At the HSEsol level, RaBaTe2 (R-3m, rhombohedral) shows a computed energy gap of 2.29 eV.

At the r²SCAN+U level, RbYMnF6 (F-43m, cubic) shows a computed energy gap of 4.76 eV.

According to r²SCAN, GdNiAs (P63/mmc, hexagonal) has a computed energy gap of 0.00 eV.

According to DD-RSH-CAM with spin-orbit coupling, Ra3As2S8 (C2/c) has a computed energy gap of 3.22 eV.

According to HSE06, strontianite (strontium carbonate) (Pnma, orthorhombic) has a computed energy gap of 6.48 eV.

At the GGA-PBE level, gadolinium chromate(V) zircon shows a computed energy gap of 0.00 eV.

According to r²SCAN0, Cs2CaCl4 (I4/mmm) has a computed energy gap of 7.51 eV.

According to GGA-PBE, UMn2B2 (I4/mmm, tetragonal) has a computed energy gap of 0.00 eV.